First-principles data

PBEsol gives LaCu₂P₂(101) surface in I4/mmm (11.0 Å film) a surface formation energy of 1.15 J m⁻².
r2SCAN+rVV10 predicts that Hf₂FePdSb₂ in I4̄2d (remark: doubtful) has a hole effective mass (harmonic mean over directions) of 1.310 mₑ.
r2SCAN predicts that an Au-on-Ag substitution (AuAg) (site 2 of 3) in Co₅Ag₃ in P3m1 (8.33% Au) has a near-Fermi-level density of states (DOS, window half-width ≈ 0.4 eV) of 0.724 states/eV per atom, a spin polarisation of the electronic states near the Fermi level of -61.81 %, a total magnetic moment per cell of 37.54 Bohr magnetons and a largest on-site spin moment of 2.043 Bohr magnetons.
vdW-DF-cx predicts that the (11-20) surface of InBiTe2 in R-3m (4.5 Å film) has a calculated band gap of 0.58 eV.
PBEsol predicts that Ru₃RhPt₂(112̄0) surface in P3m1 (6.8 Å film) has a near-Fermi-level density of states (DOS, window half-width ≈ 0.2 eV) of 1.438 states/eV per atom.
r2SCAN+SOC gives a neutral H interstitial (Hᵢ) in Pb₃CdSSe₃ in P1 (32-atom cell, from the pure elements) (remark: doubtful: it includes the strain energy of another functional's geometry) a defect formation energy of 1.02 eV.
PBEsol gives Pd₇Ag₂(112̄0) surface in P3̄1m (9.6 Å film) (remark: doubtful) a near-Fermi-level density of states (DOS, window half-width ≈ 0.2 eV) of 1.420 states/eV per atom.
PBEsol gives Ca₃MgIn₄ in P4/mmm a lowest Γ-point phonon frequency excluding acoustic modes (imaginary reported as negative) of 51.08 1/cm.
r2SCAN gives NbCu₂ in I4/mmm a near-Fermi-level density of states (DOS, window half-width ≈ 0.2 eV) of 0.707 states/eV per atom and an avg. Fermi velocity v_F of 5.798 10⁵ m/s.
PBEsol gives Zr₃MnAl₃Si₂ in P6̄2m a near-Fermi-level density of states (DOS, window half-width ≈ 0.2 eV) of 0.499 states/eV per atom, a Hill-averaged shear modulus G_H of 89.19 GPa, a polycrystalline Young's modulus (Hill) of 220.2 GPa, a c11 of 231.6 GPa, a c12 of 88.11 GPa and a c13 of 90.83 GPa.
r2SCAN+D3(BJ)-ATM gives a sheet of SnPt₂O₆ in C2/m (1 layer) a cleaving energy of 0.35 J m⁻².
r2SCAN+D3(BJ)-ATM gives KNaPH(112̄0) surface in P3m1 (7.4 Å film) an ionisation energy of 2.77 eV.